DFT results

* aqueous Al–As oxidation reaction between H₂O₂ and the AlCl₂(H₂O)–AsH₂ molecular cluster model of AlAs, 3 additional explicit water molecules, 1 M etchant, stepwise oxidation: ωB97M-V/C-PCM//B3LYP-D4 (remark: this method missed its lab check; probably too high, as this functional overestimates saddles with a long O-O bond; includes the metal's uptake of water; the metal may hold too few waters) Gibbs energy of the fourth transition state relative to the separated reactants (As-O forms, Al-As breaks and O-O breaks, 25 °C) 22.3 kJ/mol
* cleavage of the Si–O bond by aqueous F⁻ in the SiF₃-OSi(OH)₃ cluster model of SiO₂, 2 additional explicit H₂O, etchant at 1 mol L⁻¹, associative reaction path: r2SCAN-D4/SMD//B3LYP-D4 (remark: this method missed its lab check; in ωB97M-V/SMD it lies below a neighboring minimum, so is no barrier from that side) ΔG_TS4 relative to the sum of the isolated reactants (Si-O scission, T = 25 °C) -26.4 kJ mol⁻¹
* the aqueous cleavage of the Si-O bond of SiF-O at a corner of the cube Si8O12, whose other corners bear H (a cluster model of SiO2) by HF2⁻, 3 further explicit waters, etchant at 1 mol/L, associative path: r2SCAN-D4/SMD//B3LYP-D4 (remark: this method missed its lab check) ΔG_TS4 relative to the sum of the isolated reactants (Si-O scission, T = 25 °C) 19.3 kJ mol⁻¹, G_rel of the product complex (25 °C, reference: infinitely separated reactants) -4.7 kJ mol⁻¹
* W-O bond breaking by H₃PO₄(aq) in WO₃ modeled as a WO₂(OH)-OWO₂OH cluster, 4 additional explicit H₂O, etchant at 1 mol L⁻¹, path starting with binding of the new group at the metal center: r2SCAN-D4/SMD//B3LYP-D4 (remark: this method missed its lab check; includes the metal's uptake of water; the metal may hold too few waters; forms with a further bridge, which can be much lower, were left out) ΔG_TS4 relative to the sum of the isolated reactants (W-O scission, T = 25 °C) -13.6 kJ mol⁻¹, G_rel of the product complex (25 °C, reference: infinitely separated reactants) -36.8 kJ mol⁻¹